With vdW-DF-cx, we obtain for hcp Ni (space group P63/mmc) (spins alternating (11-20) planes) (remark: doubtful: it includes the strain energy of another functional's geometry) an energy relative to the ferromagnetic start of 52.65 meV per Ni atom.
Calculations on Pd2Ni3 (space group Immm, #71) (without spin polarization) with PBE yield an energy relative to the ferromagnetic start of 40.58 meV per Ni atom.